First-principles data

| formula | space group | experiment | theory | result |
|---|---|---|---|---|
| MnGa2 | No. 123 | - | GGA-PBEsol | D_calc 7.45 g cm⁻³; energy relative to competing phases 33 meV/atom; DOS(EF) 0.40 per eV per atom |
| RhSbSe | P213 | density 8.56 g/cm³ (pyrite type, 298 K, ordered, X-ray density) | r²SCAN | D_calc 8.36 g cm⁻³; energy relative to competing phases -126 meV/atom; cohesive energy per atom 4.14 eV atom⁻¹ |